Computed values

| crystal | symmetry | experimental value | theory | result |
|---|---|---|---|---|
| hexagonal MoSi2 | - | density 6.29 g/cm³ (C40, hexagonal, X-ray), a = 4.613 Å (C40) | GGA-PBEsol | theoretical density 6.345 g/cm^3; mean distance to the closest neighbouring atom 2.554 Å; unit-cell edge length a 4.580 Å; unit-cell parameter c 6.573 Å; ⟨dNN⟩ (Mo site, 10-fold coordination) 2.612 Å |
| Cd6ZnS3Te4 | R3m | - | r2SCAN meta-GGA | theoretical density 5.344 g/cm^3; mean distance to the closest neighbouring atom 2.629 Å; unit-cell edge length a 4.384 Å; unit-cell parameter c 75.41 Å; ⟨dNN⟩ (Zn site, 4-fold coordination) 2.661 Å |
| VWMn4 | P-3m1 | - | r2SCAN meta-GGA | theoretical density 10.62 g/cm^3; mean distance to the closest neighbouring atom 2.404 Å; unit-cell edge length a 4.652 Å; unit-cell parameter c 7.582 Å; ⟨dNN⟩ (V site, 16-fold coordination) 2.739 Å |
| rhombohedral In2Ga2Al3Sb7 | R3m, No. 160 | - | GGA-PBEsol | theoretical density 5.048 g/cm^3; mean distance to the closest neighbouring atom 2.680 Å; unit-cell edge length a 4.421 Å; unit-cell parameter c 75.92 Å; ⟨dNN⟩ (Sb site, 4-fold coordination) 2.710 Å |
| tetragonal Nb7Cr | I4/mmm, No. 139 | - | r2SCAN meta-GGA | theoretical density 8.492 g/cm^3; mean distance to the closest neighbouring atom 2.795 Å; unit-cell edge length a 4.591 Å; unit-cell parameter c 13.03 Å; avg. 1NN shell distance (Nb site) 2.949 Å |
| tetragonal FeCo3Zn4 | P4/mmm, No. 123 | - | GGA-PBEsol | theoretical density 8.771 g/cm^3; mean distance to the closest neighbouring atom 2.530 Å; unit-cell edge length a 2.553 Å; unit-cell parameter c 14.35 Å; ⟨dNN⟩ (Zn site, 8-fold coordination) 2.534 Å |
| monoclinic MgBi2O6 | C2/m, No. 12 | - | r2SCAN meta-GGA | theoretical density 7.265 g/cm^3; mean distance to the closest neighbouring atom 2.022 Å; unit-cell edge length a 10.50 Å; cell length b 4.000 Å; unit-cell parameter c 6.648 Å; conventional unit-cell parameter β 118.2 deg |
| monoclinic SnBiSe2 | P21/m, No. 11 | - | GGA-PBEsol | theoretical density 7.557 g/cm^3; mean distance to the closest neighbouring atom 2.919 Å; unit-cell edge length a 4.360 Å; cell length b 4.161 Å; unit-cell parameter c 11.88 Å; conventional unit-cell parameter β 97.93 deg |
| IrTi7 | Fmmm | - | r2SCAN meta-GGA | theoretical density 6.614 g/cm^3; mean distance to the closest neighbouring atom 2.658 Å; unit-cell edge length a 5.415 Å; cell length b 8.921 Å; unit-cell parameter c 10.96 Å; shortest Ir nearest-neighbor distance 2.574 Å |
| cubic Li3AsSe4 | P-43m, No. 215 | - | r2SCAN meta-GGA | theoretical density 3.586 g/cm^3; mean distance to the closest neighbouring atom 2.416 Å; unit-cell edge length a 5.755 Å; ⟨dNN⟩ (Li site, 4-fold coordination) 2.548 Å |
| rhombohedral Pb3CdTe4 | R-3m, No. 166 | - | GGA-PBEsol | theoretical density 8.154 g/cm^3; mean distance to the closest neighbouring atom 3.141 Å; unit-cell edge length a 4.481 Å; unit-cell parameter c 43.72 Å; ⟨dNN⟩ (Te site, 6-fold coordination) 3.166 Å |
| In3AlP3Bi | Pm | - | r2SCAN meta-GGA | theoretical density 5.162 g/cm^3; mean distance to the closest neighbouring atom 2.522 Å; unit-cell edge length a 7.343 Å; cell length b 4.218 Å; unit-cell parameter c 7.410 Å; conventional unit-cell parameter β 109.3 deg |
| cubic Au3Ge | Pm-3m, No. 221 | - | GGA-PBEsol | theoretical density 15.91 g/cm^3; mean distance to the closest neighbouring atom 2.904 Å; unit-cell edge length a 4.107 Å; shortest Au nearest-neighbor distance 2.904 Å |
| hexagonal Ti6RuTeSe | P-62c, No. 190 | - | r2SCAN meta-GGA | theoretical density 6.466 g/cm^3; mean distance to the closest neighbouring atom 2.637 Å; unit-cell edge length a 7.197 Å; unit-cell parameter c 6.811 Å |
| hexagonal Nb5Ge | P-62m, No. 189 | - | r2SCAN meta-GGA | theoretical density 8.363 g/cm^3; mean distance to the closest neighbouring atom 2.870 Å; unit-cell edge length a 4.997 Å; unit-cell parameter c 4.932 Å; ⟨dNN⟩ (Nb site, 12-fold coordination) 2.932 Å |
| tetragonal Eu3ScPt4 | P4/mmm, No. 123 | - | GGA-PBEsol | theoretical density 12.93 g/cm^3; mean distance to the closest neighbouring atom 2.942 Å; unit-cell edge length a 3.410 Å; unit-cell parameter c 14.15 Å; ⟨dNN⟩ (Eu site, 14-fold coordination) 3.230 Å |